2H-SnS2 (No. 164), S_Sn defect
functional: HSE06
remark: further charges may be stable
ZPL position for electron capture by a center of charge +1: 2.07 eV
relaxation energy for electron capture in charge state +1: 0.39 eV
mean energy of the phonons coupled to electron capture by a center of charge +1: 35 meV
lower bound on the electron–phonon coupling strength (Huang–Rhys S) for electron capture at defect charge +1: 11.1
classical NMP barrier (e⁻ capture, initial charge state +1): 1.80 eV
photoluminescence peak energy for radiative recombination of a conduction-band electron with the defect in charge state +1: 1.68 eV

alpha-quartz SiO2 (No. 154), (Ga_Si–Na_i) defect complex
functional: PBE0
remark: the host may rearrange around Ga_Si–Na_i(-2); Ga_Si–Na_i(-2) may not be converged; some electrons of Ga_Si–Na_i(-2) may be the host's own; the host may rearrange around Na_i(-1)
E_b for Ga_Si^{-1} + Na_i^{-1} ⇌ (Ga_Si-Na_i)^{-2} (energy cost of separating the pair): 0.52 eV

vysotskite (PdS) (No. 84), Cu_i defect
functional: HSE06
E(+1/0) - E_VBM: 0.83 eV
E_CBM - E(+1/0): 0.02 eV

RuSeS (P213), (110) surface, ending in S over Ru2SeS
functional: r²SCAN
E_surf: 1.42 J/m^2